Computed values

free-standing (001) slab of polar orthorhombic (Pca21) Hf<sub>0.5</sub>Zr<sub>0.5</sub>O<sub>2</sub> with 6 cation layers, polar axis c, Hf and Zr in alternate planes, 1×2 cell, with 2 × (OH⁻ added on the positive face and H⁺ added on the negative face), doped with 2 La for Hf and 1 O vacancy per 53 Å² cell, dopants in the middle layers / PBEsol on r2SCAN+rVV10 geometries (remark: not checked against measurements; includes a rearrangement of a face; sensitive to the arrangement of H; its sign can depend on which middle layer the dopants took) / change in the vacuum level difference across the slab relative to the undoped slab (positively polarised face minus negatively polarised face) -1.17 eV
a free-standing (0001) film of 7 cation layers cut from wurtzite (P63mc) AlN, 2×2 cell, with 3 × (OH⁻ added on the positive face and H⁺ added on the negative face), doped with 1 Ga for Al per 33 Å² cell, dopants in the middle layers / LDA on r2SCAN+rVV10 geometries (remark: not checked against measurements; sensitive to the arrangement of H; its sign can depend on which middle layer the dopants took) / change in the vacuum level difference across the slab relative to the undoped slab (positively polarised face minus negatively polarised face) -0.08 eV
a free-standing (001) film of 6 cation layers cut from polar orthorhombic (Pca21) Hf0.5Zr0.5O2, polar axis c, Hf and Zr in alternate planes, 1×2 cell, with 2 × (OH⁻ added on the positive face and H⁺ added on the negative face), doped with 2 Dy for Hf and 1 O vacancy per 53 Å² cell, dopants in the outermost cation layer at the polarization's negative face / r2SCAN on r2SCAN+rVV10 geometries (remark: not checked against measurements; includes a lasting rearrangement of the host; sensitive to the arrangement of H) / change in the vacuum level difference across the slab relative to the undoped slab (positively polarised face minus negatively polarised face) -0.77 eV
freestanding Hf<sub>0.5</sub>Zr<sub>0.5</sub>O<sub>2</sub> membrane with (-111) faces and 6 cation layers, derived from the monoclinic P21/c polymorph, Hf and Zr in alternate planes, with 2 H2O taken up on each face, doped with 2 Gd for Hf and 1 O vacancy per 44 Å² cell, dopants in the middle layers / PBEsol on r2SCAN+rVV10 geometries (remark: not checked against measurements; sensitive to the arrangement of H; its sign can depend on which middle layer the dopants took) / vacuum-level step of the doped film minus that of the undoped film (each as the originally higher-level face minus the other) 0.41 eV
freestanding HfO<sub>2</sub> membrane with (-111) faces and 6 cation layers, derived from the monoclinic P21/c polymorph, with 2 H2O taken up on each face, doped with 2 La for Hf and 1 O vacancy per 44 Å² cell, dopants in the second cation layer / PBEsol on r2SCAN+rVV10 geometries (remark: not checked against measurements; sensitive to the arrangement of H) / ΔE<sub>vac</sub>(doped) − ΔE<sub>vac</sub>(undoped) with ΔE<sub>vac</sub> taken as dopant-side face minus far face -0.35 eV
freestanding ZrO<sub>2</sub> membrane with (101) faces and 6 cation layers, derived from the tetragonal P42/nmc polymorph, indexed on a 3.6 × 3.6 × 5.2 Å cell, with 2 H2O taken up on each face, doped with 2 La for Zr and 1 O vacancy per 45 Å² cell, dopants in the outermost cation layer / LDA on r2SCAN+rVV10 geometries (remark: not checked against measurements; includes a lasting rearrangement of the host; sensitive to the arrangement of H) / ΔE<sub>vac</sub>(doped) − ΔE<sub>vac</sub>(undoped) with ΔE<sub>vac</sub> taken as dopant-side face minus far face -0.55 eV
free-standing (001) slab of polar orthorhombic (Pca21) HfO<sub>2</sub> with 6 cation layers, polar axis c, 1×2 cell, with 2 × (OH⁻ added on the positive face and H⁺ added on the negative face), doped with 1 Y for Hf and 1 interstitial H per 52 Å² cell, dopants in the middle layers / LDA on r2SCAN+rVV10 geometries (remark: not checked against measurements; includes a rearrangement of a face; sensitive to the arrangement of H; its sign can depend on which middle layer the dopants took) / change in the vacuum level difference across the slab relative to the undoped slab (positively polarised face minus negatively polarised face) -1.48 eV
free-standing (001) slab of polar orthorhombic (Pca21) ZrO<sub>2</sub> with 6 cation layers, polar axis c, 1×2 cell, with 2 × (OH⁻ added on the positive face and H⁺ added on the negative face), doped with 1 Ca for Zr and 1 O vacancy per 53 Å² cell, dopants in the middle layers / LDA on r2SCAN+rVV10 geometries (remark: not checked against measurements; includes a rearrangement of a face; sensitive to the arrangement of H; its sign can depend on which middle layer the dopants took) / change in the vacuum level difference across the slab relative to the undoped slab (positively polarised face minus negatively polarised face) -1.23 eV
free-standing (111) slab of polar orthorhombic (Pca21) ZrO<sub>2</sub> with 6 cation layers, polar axis c, 1×2 cell, with 2 × (OH⁻ added on the positive face and H⁺ added on the negative face), doped with 2 Al for Zr and 1 O vacancy per 92 Å² cell, dopants in the outermost cation layer at the polarization's negative face / r2SCAN+rVV10 (remark: not checked against measurements; includes a lasting rearrangement of the host; sensitive to the arrangement of H) / change in the vacuum level difference across the slab relative to the undoped slab (positively polarised face minus negatively polarised face) -0.13 eV